Calculated properties

| crystal | symmetry | theory | remark | enthalpy of formation [eV atom⁻¹] |
|---|---|---|---|---|
| Au$_2$Sn$_3$In | P$\bar{6}$m2, hexagonal | r2SCAN+SOC | doubtful: it includes the strain energy of another functional's geometry | 0.05 |